Computed values

Crystal; Case; Theory; Remark; Result
gaseous SiH2(iPr-amd); name: (N,N'-diisopropylacetamidinato)dihydridosilicon; ωB97M-V//ωB97X-D3(BJ); not checked against measurements; EA_ad (rearranged anion structure) 1.38 eV
gaseous WHF3; name: trifluorohydridotungsten; B2GP-PLYP-D3(BJ)//ωB97X-D3(BJ); "not checked against measurements; a ground state's spin is unsure"; "AEA 1.44 eV; vertical electron detachment energy of the anion 2.51 eV"
gaseous TiCl(NH2)2; name: diamidochlorotitanium; B2GP-PLYP-D3(BJ)//ωB97X-D3(BJ); "not checked against measurements; a ground state's spin is unsure"; "AEA 0.48 eV; vertical electron detachment energy of the anion 0.93 eV"
gaseous Zn(dmp); name: (3-dimethylaminopropyl)zinc; ωB97M-V//ωB97X-D3(BJ); not checked against measurements; EA_ad (rearranged anion structure) 0.54 eV
gaseous Sb(NMe2)3; name: tris(dimethylamido)antimony; B2GP-PLYP-D3(BJ)//ωB97X-D3(BJ); "not checked against measurements; the ion is at best metastable"; "AEA -0.29 eV; vertical electron detachment energy of the anion 0.66 eV"
gaseous AlMe2(tBu); name: (tert-butyl)dimethylaluminium; CCSD(T)//ωB97X-D3(BJ); "not checked against measurements; the ion is at best metastable"; "AEA 0.17 eV; vertical electron detachment energy of the anion 0.85 eV"
gaseous CuCl(NMe3); name: chloro(trimethylamine)copper; r2SCAN-D4//ωB97X-D3(BJ); "not checked against measurements; the ion is at best metastable; a dipole-bound anion wouldn't show in this basis"; AEA -0.39 eV
gaseous GaO; name: gallium monoxide; ωB97M-V//ωB97X-D3(BJ); -; AEA 2.51 eV
gaseous Mo(SiMe3)F5; name: pentafluoro(trimethylsilyl)molybdenum; r2SCAN-D4//ωB97X-D3(BJ); "not checked against measurements; lacks the spin-orbit correction; the neutral has a lower form"; EA (adiabatic, anion made up of loosely associated fragments) 3.13 eV
gaseous C4H5O2 (SMILES O=C1[CH]CCO1); -; ωB97M-V//ωB97X-D3(BJ); not checked against measurements; AEA 1.63 eV
gaseous H2CN; name: methaniminyl radical; CCSD(T)//ωB97X-D3(BJ); -; AEA 0.49 eV
gaseous AuMe3(PMe3); name: trimethyl(trimethylphosphine)gold; ωB97M-V//ωB97X-D3(BJ); "not checked against measurements; the ion is at best metastable; a dipole-bound anion wouldn't show in this basis"; EA (adiabatic, anion made up of loosely associated fragments) -0.13 eV
gaseous MnCl(CO)2; name: dicarbonylchloromanganese; CCSD(T)//ωB97X-D3(BJ); "not checked against measurements; a ground state's spin is unsure"; "AEA 1.73 eV; vertical electron detachment energy of the anion 2.14 eV"
gaseous YCl(SH); name: chloro(sulfanyl)yttrium; ωB97M-V//ωB97X-D3(BJ); not checked against measurements; AEA 1.55 eV
gaseous BMe(NEt2); name: (diethylamido)(methyl)boron; ωB97M-V//ωB97X-D3(BJ); "not checked against measurements; more diffuse functions might bind the anion more; the ion is at best metastable"; "AEA -0.05 eV; vertical electron detachment energy of the anion 0.17 eV"
gaseous TiCp(OH)2; name: (cyclopentadienyl)dihydroxotitanium; r2SCAN-D4//ωB97X-D3(BJ); "not checked against measurements; a ground state's spin is unsure"; "AEA -0.01 eV; vertical electron detachment energy of the anion 0.60 eV"
gaseous CF3CFCCF3; -; ωB97M-V//ωB97X-D3(BJ); not checked against measurements; AEA 3.36 eV
gaseous TaH2Cl; name: chlorodihydridotantalum; PBE0-D3(BJ)//ωB97X-D3(BJ); "not checked against measurements; a ground state's spin is unsure"; "AEA 1.09 eV; vertical electron detachment energy of the anion 1.36 eV"
gaseous SnH3(NiPr2); name: (diisopropylamido)trihydridotin; PBE0-D3(BJ)//ωB97X-D3(BJ); "not checked against measurements; the ion is at best metastable"; "AEA -0.19 eV; vertical electron detachment energy of the anion 1.19 eV"
gaseous C2F2; name: difluoroacetylene; PBE0-D3(BJ)//ωB97X-D3(BJ); this method's mean absolute error is over its lab check's limit; AEA 0.61 eV
gaseous i-C3F7CN; name: heptafluoroisobutyronitrile; PBE0-D3(BJ)//ωB97X-D3(BJ); not checked against measurements; "EA (adiabatic, highly elongated anion geometry) 1.34 eV; VDE (pronounced bond lengthening in the anion) 3.95 eV"
gaseous AuCl(PH3); name: chloro(phosphine)gold; B2GP-PLYP-D3(BJ)//ωB97X-D3(BJ); "not checked against measurements; the ion may have a lower form"; "AEA 0.21 eV; vertical electron detachment energy of the anion 1.42 eV"
gaseous P(OH)2; name: dihydroxophosphorus; B2GP-PLYP-D3(BJ)//ωB97X-D3(BJ); "not checked against measurements; a ground state's spin is unsure"; "EA (adiabatic, anion made up of loosely associated fragments) 0.65 eV; negative-ion vertical detachment energy (ion made up of loosely held fragments) 1.76 eV"
gaseous Ni(EtCp); name: (ethylcyclopentadienyl)nickel; r2SCAN-D4//ωB97X-D3(BJ); "not checked against measurements; a ground state's spin is unsure"; "AEA 0.87 eV; vertical electron detachment energy of the anion 1.14 eV"